Calculations on ScGeSbTe4 [I-4m2, tetragonal] with LDA yield a formation energy of -0.39 eV/atom.

Calculations on ordered KBeAs0.5Sb0.5 [P-6m2, hexagonal] with PBE+D3(BJ) yield a theoretical smallest direct gap of 0.742 eV.